DFT results

We ran PBE+D3(BJ) on CaSnO$_2$ (P4mm) and found that its electron effective mass m* is 0.40 m0.